Computed values

Formula & Case & Method & Remark & Result \\
\hline
regular Si-N bond near the interface of Si3N4 on the polar faces of GaN & 1.1 Å into the amorphous Si3N4 from interface 2, the N face, (000-1), of GaN against Si3N4, total charge 0, reaction: Si-N + H2 → Si-H + H-N & r²SCAN+rVV10 & one path at one site in one model; the bonds that change differ from those named; not checked against measurements & activation energy of the forward reaction 2.42 eV; barrier height for the reverse reaction 2.22 eV; reaction energy, ΔE 0.19 eV \\
trivalent silicon defect bonded to three oxygen atoms near the SiO$_{2}$/Si(001) interface in model 2 & 2.6 Å into the amorphous SiO2 from interface 1, total charge 0, reaction: Si-H + H′2 → Si-H′ + HH′ & HISS & one path at one site in one model; the same calculation in HSE06 missed its lab check & activation energy of the forward reaction 2.91 eV; barrier height for the reverse reaction 2.87 eV; reaction energy, ΔE 0.04 eV \\
•Si≡C3 defect near the interface of SiO$_{2}$ on polar-face 4H-SiC in model 3 & 0.6 Å into the 4H-SiC from interface 1, the Si face, (0001), of 4H-SiC against SiO2, total charge 0, reaction: Si• + H2 → Si-H + H & RPBE & one path at one site in one model; the released atom ends up bonded, not free; the reactants have a lower arrangement; the same calculation in HSE06 missed its lab check & activation energy of the forward reaction 0.29 eV; reaction energy, ΔE -1.57 eV \\
a regular Si-O bond near the interface of SiO2 on Si0.75Ge0.25(001) strained to Si & 0.6 Å into the Si0.75Ge0.25 from interface 1, total charge 0, reaction: Si-O + H2O → Si-OH + H-O & RPBE & one path at one site in one model; not checked against measurements & activation energy of the forward reaction 1.54 eV \\
a regular O atom near the interface of amorphous Al2O3 on amorphous InGa3Zn2O8 & 1.2 Å into the amorphous Al2O3 from interface 1, total charge +1, reaction: O-H → H on another O, sought towards the channel's middle & HSE06 hybrid DFT & one path at one site in one model; the reactants have a lower arrangement; not checked against measurements & activation energy of the forward reaction 0.36 eV \\
near-interface Si dangling bond (back bonds: 2 Si, 1 O) in HfO$_{2}$ on Si(001) & 0.4 Å into the Si from interface 1, the upper (001) face of Si against HfO2, total charge +1, reaction: among the atoms of Si-H + H in a bond of the channel, a step that breaks Si-H, Si-O and Si-H and forms Si-Si, Si-H, O-H and Hf-O & r2SCAN meta-GGA & one path at one site in one model; a more direct path may be much lower; not checked against measurements & activation energy of the forward reaction 2.82 eV; barrier height for the reverse reaction 1.93 eV \\
unsaturated bond on a Si atom bonded to three other Si atoms, close to the interface of HfSiO$_{4}$ on Si(001) & 0.5 Å into the Si from interface 2, the lower (001) face of Si against HfSiO4, total charge +1, reaction: Si-H + H in a bond of the channel → bare Si + H2 & HISS & one path at one site in one model; the H2 is bound to the site; the same calculation in HSE06 missed its lab check & activation energy of the forward reaction 0.88 eV; barrier height for the reverse reaction 0.62 eV; reaction energy, ΔE 0.26 eV \\
a regular Hf-O bond near the interface of amorphous HfO2 on amorphous InGaZn4O7 & 0.9 Å into the amorphous HfO2 from interface 1, total charge 0, reaction: Hf-O + H2 → Hf-H + H-O & HISS & one path at one site in one model; the reactants have a lower arrangement; not checked against measurements & activation energy of the forward reaction 0.25 eV; reaction energy, ΔE -0.77 eV \\